Calculated properties

| Compound | Symmetry | System | Method | Remark | Modal KE fraction on the other defect P | Squared amplitude of the mode's normalized mass-weighted eigenvector on one P atom 2.23 Å from the defect's P | Squared amplitude of the mode's normalized mass-weighted eigenvector on one P atom 2.25 Å from the defect's P | Angular deviation from ⟨111⟩ of the motion of the other atom of the defect's phosphorus pair [deg] |
|---|---|---|---|---|---|---|---|---|
| zinc-blende InP | F-43m | P on In's site next to P on In's site, charge -2, C1 symmetry, local vibrational mode: the 3rd highest of 10 found about its light atoms, mainly a stretch of P-P | r2SCAN meta-GGA | further local modes may be missing | 0.49 | 0.43 | 0.05 | 16 |